HfCl4 on the GaN(10-10) surface, terminated by F on the outermost Ga and H on the outermost N, one per atom, coverage 1.01 per nm², reacted: HfFCl4 (with F from the surface, on F and Ga) / r²SCAN+rVV10 (remark: not checked against measurements; other products may be lower) / reactive adsorption energy from the gas (negative if exothermic) -1.72 eV
CF2 on alpha-cristobalite SiO2(101) bearing 4.9 surface F per nm², coverage 0.61 per nm², reacted: CF3 (with F from the surface, on Si) / rev-vdW-DF2//r²SCAN+rVV10 (remark: not checked against measurements; other products may be lower) / reactive adsorption energy from the gas (negative if exothermic) -0.80 eV
Al(NMe2)3 adsorbed on Si(100)-(2×1), with one Cl on each dimer atom, coverage 0.85 per nm², reacted: AlC6H18N3Cl (with Cl from the surface, on Si) / RPBE-D3//r²SCAN+rVV10 (remark: not checked against measurements; counts from the monomer, though the vapour can be largely dimers; other products may be lower) / reactive adsorption energy from the gas (negative if exothermic) -0.47 eV
PCl3 adsorbed on bare TiN(100), coverage 0.86 per nm², reacted: split into PCl2 (on Ti) and Cl (on Ti), 1 P-Cl bond opened / r²SCAN+rVV10 (remark: this method missed its lab check) / reactive adsorption energy from the gas (negative if exothermic) -3.44 eV
β-Si3N4(0001) with 6.0 NH2 and 6.0 NH per nm² and atomic N adsorbed, coverage 0.67 per nm², reacted: NH (with H from the surface, on N) / HSE06-D3//r²SCAN+rVV10 (remark: not checked against measurements; other products may be lower) / reactive adsorption energy from the gas (negative if exothermic) -2.78 eV
WOCl4 adsorbed on bare anatase TiO2(101), coverage 0.86 per nm², reacted: split into WOCl3 (on O and Ti) and Cl (on Ti), 1 W-Cl bond opened / RPBE-D3//r²SCAN+rVV10 (remark: not checked against measurements; other products may be lower) / reactive adsorption energy from the gas (negative if exothermic) -1.30 eV
MeCHO adsorbed on Ru(0001), with a full layer of H in fcc hollows, coverage 0.99 per nm², reacted: C2H5O (with H from the surface, on Ru) / rev-vdW-DF2 (remark: not checked against measurements; other products may be lower) / reactive adsorption energy from the gas (negative if exothermic) -0.91 eV
AlMe3 adsorbed on fluorinated bixbyite In2O3(111), with 10.1 F per nm², coverage 0.56 per nm², reacted: split into AlCH3 (on F) and C2H6 (unbound), 2 Al-C bonds opened and 1 C-C bond formed / rev-vdW-DF2//r²SCAN+rVV10 (remark: not checked against measurements; electrons probably enter the slab's conduction band, so it's sensitive to the cell and method; one of several forms of this termination; counts from the monomer, though the vapour can be largely dimers; other products may be lower) / reactive adsorption energy from the gas (negative if exothermic) -5.37 eV
adsorption structure of HCOOH on bare, non-hydroxylated α-Al2O3(0001), coverage 0.73 per nm², reacted: split into CHO2 (on Al) and H (on O), 1 O-H bond opened / RPBE-D3//r²SCAN+rVV10 (remark: other products may be lower) / reactive adsorption energy from the gas (negative if exothermic) -2.13 eV
Hf(NMe2)4 adsorbed on Ge(100)-(2×1), with one Cl on each dimer atom, coverage 0.78 per nm², reacted: HfC8H24N4Cl (with Cl from the surface, on Ge) / r²SCAN+rVV10 (remark: not checked against measurements; other products may be lower) / reactive adsorption energy from the gas (negative if exothermic) -1.30 eV
SiMe3Cl adsorbed on hydroxylated monoclinic ZrO2(-111), with 4.5 bridging OH per nm², coverage 0.75 per nm², reacted: split into SiC3H9 (on O) and Cl (on Zr), 1 Si-Cl bond opened / RPBE-D3//r²SCAN+rVV10 (remark: not checked against measurements; other products may be lower) / reactive adsorption energy from the gas (negative if exothermic) -1.71 eV
BuPO3H2 adsorbed on amorphous HfO2 with 6.7 OH per nm², coverage 0.42 per nm², reacted: split into C4H10PO3 (on Hf) and H (on O), 1 O-H bond opened / RPBE-D3//r²SCAN+rVV10 (remark: not checked against measurements; one small patch, and a learned potential made the glass; other products may be lower) / reactive adsorption energy from the gas (negative if exothermic) -2.26 eV
AlMe2(OiPr) adsorbed on Mo(110), with half a layer of O in threefold hollows (2×1), coverage 0.89 per nm², reacted: split into AlC4H10O (on Mo and O) and CH3 (on Mo), 1 Al-C bond opened / rev-vdW-DF2 (remark: not checked against measurements; counts from the monomer, though the vapour can be largely dimers; other products may be lower) / reactive adsorption energy from the gas (negative if exothermic) -2.82 eV